Al2CrTe4 (I4/m, No. 87)
functional: DFT (r2SCAN)
net moment: 0.57 μB per atom

MgPo (F-43m)
functional: HSEsol
net moment: 0.00 μB per atom

V2Os5AlB2 (P4/mbm)
functional: DFT (PBE)
net moment: 0.00 μB per atom

RbBaFe4P4 (P4/mmm, No. 123)
functional: DFT (r2SCAN)
net moment: 0.00 μB per atom

RbLaW2O8 (P4/nnc, No. 126)
functional: hybrid DFT (HSE06)
net moment: 0.00 μB per atom

Ni2O3 (R-3c, No. 167)
functional: r²SCAN+U
net moment: 0.40 μB per atom

NaFe2OF5 (Imm2, No. 44)
functional: PBE+U
net moment: 0.00 μB per atom

Li2CuP (P63/mmc, No. 194)
functional: hybrid DFT (HSE06)
net moment: 0.00 μB per atom

Rb2PuO4 (I4/mmm, No. 139)
functional: DFT (r2SCAN)
net moment: 0.00 μB per atom

CsPt2In (I-42d, No. 122)
functional: DFT (r2SCAN)
net moment: 0.00 μB per atom

SrGeN2 (P21/c, No. 14)
functional: DFT (r2SCAN)
net moment: 0.00 μB per atom

WSi2N4 (P63/mmc, No. 194)
functional: DFT (PBE)
net moment: 0.00 μB per atom

SrPbTe2 (R-3m, No. 166)
functional: DFT (r2SCAN)
net moment: 0.00 μB per atom

VWOs (P-3m1, No. 164)
functional: DFT (r2SCAN)
net moment: 0.20 μB per atom

LiCaFe4As4 (P4/mmm)
functional: DFT (r2SCAN)
net moment: 0.00 μB per atom

TiB4 (Immm, No. 71)
functional: DFT (PBE)
net moment: 0.00 μB per atom